{"compound": "Ag₂GeS₃", "space_group": "Cc", "method": "WC", "orientationally averaged effective hole mass (harmonic average) [mₑ]": 0.245}
{"compound": "CaCo3SiGe3O12", "space_group": "R-3", "method": "PBE0", "magnetic moment per atom [Bohr magnetons per atom]": 0.45}